Computed values

crystal, space group, system, functional, remark, result
wurtzite AlN, -, "calcium atom occupying an aluminum lattice site next to a gallium atom occupying an aluminum lattice site (Ca(Al)–Ga(Al)), charge 0, spin 1/2, about C1 symmetry, nucleus: N with 2 Al at 1.90 to 1.93 Å, 1 Ga at 1.95 Å and 1 Ca at 2.22 Å, with the most spin", PBEsol on HSE06 geometries, -, isotropic ¹⁴N hyperfine coupling a 15.9 MHz; axial ¹⁴N hyperfine coupling b (A∥ = a + 2b) 25.7 MHz; quadrupole coupling eQVzz/h of ¹⁴N 2.86 MHz; net spin on the atom (in its Voronoi cell) 0.544 electrons
BN, F-43m, "Si on B's site next to a vacancy of B, charge -1, spin 1/2, about Cs symmetry, nucleus: N with 4 B at 1.56 to 1.58 Å, 2.43 Å from the atom with the most spin, mean of 2 alike", r2SCAN on HSE06 geometries, in a test radical the isotropic part was over 25% off the all-electron value, isotropic ¹⁴N hyperfine coupling a 9.34 MHz; axial ¹⁴N hyperfine coupling b (A∥ = a + 2b) 2.82 MHz